Calculations on an H atom (of a hydroxyl; nearest O at 0.979 and 1.95 Å; its O has Zn at 2.01 Å (which has 5 O), In at 2.14 Å (5 O)) at an O vacancy holding two H (charge +2; as one H on metal and a hydroxyl; the missing O was bonded to 2 In and 1 Ga; nearest metals Ga at 1.8 Å, In at 2.4 Å, Zn at 2.9 Å, In at 3.0 Å and In at 3.7 Å) in amorphous InGaZnO4 quenched at 270 K/ps with LAK on r2SCAN geometries (remark: such values missed their lab check, which had only other elements; a learned potential made the glass) yield a quadrupolar coupling C_Q(²H) of 0.252 MHz and an EFG asymmetry parameter η of 0.06.